* CoAg2Al3 (P3m1, #156): DFT (PBE) density of electronic states g(E) within roughly 0.4 eV on either side of the Fermi level 0.472 states/eV per atom, spin polarisation in the vicinity of the Fermi level -18.33 %, highest spin magnetic moment among all atomic sites 0.597 μB
* WMo (Imma, #74), (0 1 0)-oriented surface, 8.9-Å-thick slab: DFT (PBEsol) surface energy σ 3.4 J/m²
* AgAl (R-3m), (11-20) surface, 8.9 Å film: PET-OMat-S (machine-learned potential) surface energy σ 0.8 J/m²
* VWSi4 (Cmmm, #65), (0 1 0)-oriented surface, 11.7-Å-thick slab: DFT (PBEsol) surface energy σ 2.6 J/m²
* SnSi5C6 (R3, #146), neutral carbon-site vacancy (site 3 of 4), 24-site supercell: PBE+D3 (remark: doubtful) net spin magnetisation per cell 0.138 μB, highest spin magnetic moment among all atomic sites 0.048 μB
* TiAl3 (Cmmm, #65): r2SCAN meta-GGA density of electronic states g(E) within roughly 0.4 eV on either side of the Fermi level 0.512 states/eV per atom
* Sc2InN3 (P-3m1), (10-10) surface, 11.1 Å film: DFT (PBE) conduction band minimum below the vacuum level 3.4 eV
* trigonal Te (P3_121, #152), (0001)-oriented surface, 15.9-Å-thick slab: r2SCAN+D4 (remark: doubtful: it includes the strain energy of another functional's geometry) surface energy σ 0.5 J/m²